{"compound": "thermal ALD of NiSi on Ni/Si-terminated NiSi(010) (axes b < a < c) from Ni(iPr-amd)2, then SiH4, then H2", "system": "doses: 10 Pa for 2 s then 100 Pa for 10 s then 100 Pa for 10 s, with 5 s purges, iPr-amd: N,N'-diisopropylacetamidinate", "method": "a mean-field microkinetic model on r2SCAN+rVV10//rev-vdW-DF2 (worse than guessing on published processes)", "remark": "this model missed its lab check; growth from the precursor alone may be false; the precursor already loosens a ligand as it lands; the model has no sink for the precursor's carbon, so any that stays limits growth; no growth of NiSi, with solid Si3N4 favoured; that may be false, as this functional puts deposition too far uphill", "net Ni gain per ALD cycle at a substrate temperature of 100 °C [atoms/nm²]": 0.00, "net Si gain per ALD cycle at a substrate temperature of 100 °C [atoms/nm²]": 0.00, "net Ni gain per ALD cycle at a substrate temperature of 200 °C [atoms/nm²]": 0.013, "net Si gain per ALD cycle at a substrate temperature of 200 °C [atoms/nm²]": 0.025}
{"compound": "thermal ALD of Ni on an Ni(111) substrate with sequential Ni(EtCp)2 and CH3CH(CH3)OH exposures, Ni(EtCp)2 first", "system": "doses: 10 Pa for 2 s then 100 Pa for 10 s, with 5 s purges", "method": "a mean-field microkinetic model on RPBE//rev-vdW-DF2 (worse than guessing on published processes)", "remark": "this model missed its lab check; the model has no sink for the precursor's carbon, so any that stays limits growth; no growth of Ni; that may be false, as this functional puts deposition too far uphill", "net Ni gain per ALD cycle at a substrate temperature of 100 °C [atoms/nm²]": 0.00, "net Ni gain per ALD cycle at a substrate temperature of 200 °C [atoms/nm²]": 0.00, "net Ni gain per ALD cycle at a substrate temperature of 300 °C [atoms/nm²]": 0.00, "net Ni gain per ALD cycle at a substrate temperature of 400 °C [atoms/nm²]": 0.00}